DFT results

According to HSE06, the point defect La$_{\mathrm{Be}}$ in bromellite (BeO) (charge state +1) has a distance between La and its 3 nearest O neighbours of 2.11 angstrom, a La–O bond-stretching stiffness for each of the 3 O atoms closest to La of 16.4 eV/Å², a separation between lanthanum and its 4th closest neighboring oxygen atom of 2.13 angstrom and a bond-stretching force constant k between La and its 4th closest O atom of 15.1 eV/Å².